Formula	Symmetry	Method	Result
CuAl₅Se₈	F4̄3m	r2SCAN	mean effective mass m* of the heavier charge carrier 1.13 m0
BaCaCu₂P₂	P3̄m1	r2SCAN	heat of formation -0.94 eV/atom
HfZnGaAl	Pmmm	r2SCAN	calculated Eg 0.00 eV
Ba₂SrCl₆	I4/mmm	r2SCAN+rVV10	crystallographic density Dx 3.44 g/cc; energy above the convex hull of competing phases 25 meV atom⁻¹; cohesive energy (E_coh) 4.56 eV/atom
K₄H₃Cl	Pm3̄m	HSE06+D3	calculated minimum direct energy gap 4.42 eV; crystallographic density Dx 1.63 g/cc; energy above the convex hull of competing phases 47 meV atom⁻¹
CaAuH	P6₃/mmc	r2SCAN	crystallographic density Dx 7.01 g/cc; energy above the convex hull of competing phases 252 meV atom⁻¹; cohesive energy (E_coh) 3.08 eV/atom
CdSiAs₂	Pna2₁	r2SCAN+rVV10	me* 0.10 m0
K₂Ga₂As₂O₇	Imm2	r2SCAN	energy separation between the highest and second-highest valence bands at the VBM k-point 0.73 eV; minimum CB to CB+1 separation ΔE_min around the CBM 0.88 eV; smallest separation ΔE_min to the next band for near-edge hole states 0.55 eV; energy of the lowest opposite-spin conduction state above the conduction band minimum 0.00 eV; magnitude of the exchange splitting of the valence band edge 0.00 eV